First-principles data

compound; case; theory; remark; EB(Cu 2p3/2) (EF = 0, calibrated to one experimental line) [eV]; XPS chemical shift of Cu 2p3/2 from the substrate component [eV]; initial-state contribution to the Cu 2p3/2 core-level shift relative to the substrate peak [eV]; Cu 2p3/2 final-state shift vs. the substrate line [eV]
bare (111)-oriented copper surface; "surface Cu atom (bonded to 9 Cu, and to C of the adsorbate; level with the adsorbate-free surface's top heavy atom; one of 5 alike) beside the adsorbed product of the step CCTBA → CO* + C11H10Co2O5* (CCTBA dissociates at its Co-C bond), surface concentration Γ = 1.14 nm⁻²"; r²SCAN ΔSCF on r²SCAN+rVV10 geometries; "its lab check passed, but had no case like this; the product may have lower forms"; 933.06; 0.26; 0.29; -0.03